First-principles data

According to BEEF-vdW, magnesium metastannate (MgSnO3) [P21/m, monoclinic] (-2.4% uniaxial strain along [010], other dimensions held) has a theoretical bandgap of 2.41 eV. In experiments on MgSnO3 (phase not stated), the optical gap is 3.38 eV (film, direct allowed, spray-deposited from 1:1 Mg:Sn solution, annealed at 500 C, Tauc plot).
According to WC, calcium metaantimonate (CaSb2O6) [C2/m, monoclinic] has a theoretical bandgap of 2.01 eV. In experiments on CaSb2O6 (layered structure, P-31m), the band gap is 3.6 eV.
According to PBEsol0, Pb2SeSn2Te3 [R3m, rhombohedral] (+0.5% biaxial strain in the (0001) plane) (remark: doubtful: the cells may differ in a second way, such as a distortion that only some of them made, so their differences needn't come from the stated change) has a theoretical bandgap of 0.96 eV.
At the DD-r²SCANH level, lanthanum yttrium oxide (LaYO3) [P-3m1, trigonal] (-1% uniaxial strain along [0001]) shows a theoretical bandgap of 6.23 eV.